Computed values

crystal & space group & system & theory & remark & electron band mass [m0] \\
\hline
In3Al3P4As2 & P3m1 & - & AM05 & - & 0.10 \\
Ga$_{2}$Se$_{2}$S & Cm & on the lattice of Sb2Se2S & sX-LDA & doubtful: a control may not isolate what it is meant to, or may not be quite as described & 0.11 \\
C$_{18}$H$_{15}$NO$_{2}$ & P2$_{1}$ & - & TASK & - & 3.65 \\
CdZnSr$_{4}$Si$_{4}$O$_{2}$S$_{12}$ & P$\bar{4}$ & +3% uniaxial strain along [100], other dimensions held & DFT (r2SCAN) & - & 0.38 \\
C2Cl4N3P & Cmcm & at 0.5 GPa & r2SCAN+D4 & - & 3.90 \\
C$_{4}$H$_{8}$N$_{10}$O$_{8}$ & P$\bar{1}$ & - & HSE06+D3(BJ) & doubtful & 4.27 \\
ZrSiO$_{4}$ & Cmmm & - & mBJ & - & 0.73 \\
Sc$_{2}$Te$_{2}$ClBr & Cm & - & DFT (LDA) & - & 1.42 \\
Si$_{4}$H$_{8}$N$_{2}$S$_{2}$ & C2/c & -2% biaxial strain in the (100) plane & r2SCAN+rVV10 & - & 1.46 \\
C$_{38}$H$_{22}$ & P2$_{1}$/c & at 2 GPa & r2SCAN+D4 & - & 2.67 \\
ZnCaO$_{2}$ & Pmmn & +1.2% biaxial strain in the (001) plane & DFT-PBEsol & - & 0.30 \\
wurtz-kesterite ZnAg$_{2}$SiS$_{4}$ & - & at 1.5 GPa & PBEsol+D3 & - & 0.20 \\
Mo2O2ICl7 & P1 & at 2 GPa & GLLB-SC & - & 1.55 \\
LiSeAsS & Cm & +1% biaxial strain in the (100) plane, other dimensions held & DFT (r2SCAN) & - & 0.12 \\
Mg$_{4}$SiGe$_{3}$P$_{2}$As$_{6}$ & P1 & +0.75% uniaxial strain along [001] & DFT-PBEsol & - & 0.14 \\
chalcopyrite GaAgTe$_{2}$ & - & +1% biaxial strain in the (001) plane & hybrid DFT (HSE06) & - & 0.10 \\
PbZrO3 & R-3 & +1.5% uniaxial strain along [0001] & DFT (r2SCAN) & - & 0.95 \\
Ge$_{2}$H$_{12}$B$_{2}$N$_{2}$ & P2$_{1}$/c & - & BEEF-vdW & - & 0.99 \\
SnHf$_{2}$SiO$_{8}$ & Imm2 & - & DFT-PBEsol & - & 0.39 \\
Al$_{3}$GaBP$_{5}$ & R3m & +1% biaxial strain in the (10-10) plane, other dimensions held & DFT-PBEsol & - & 0.21 \\
C8H22N2O20 & P-1 & at 3 GPa & rVV10 & doubtful & 7.42 \\
alpha-cristobalite GeO$_{2}$ & - & +2.4% biaxial strain in the (100) plane, other dimensions held & DFT-PBEsol & - & 0.46 \\
C$_{2}$H$_{4}$N$_{4}$ & P2$_{1}$/c & at 1 GPa & rVV10 & - & 1.06 \\
C$_{2}$H$_{4}$N$_{2}$S$_{2}$ & P2$_{1}$/c & - & vdW-DF-cx & doubtful & 1.91 \\